First-principles data

[r²SCAN] Ti8CN4 (P-4m2): heat of formation = -1.44 eV atom⁻¹
[r²SCAN] orthorhombic HfRhTi2 (Immm): abs(m_spin) on Ti (SOC) = 0.47 Bohr magnetons
[r²SCAN] orthorhombic LaPdPtY (Amm2): elastic shear modulus = 27.5 GPa, modulus of elasticity in tension = 74.7 GPa, Poisson ratio = 0.36, crystallographic density Dx = 9.25 g/cm³, hydrostatic bulk modulus = 87.9 GPa, AU = 0.40
[HSE] Sc6S5 (C2/m): calculated band gap Eg = 0.00 eV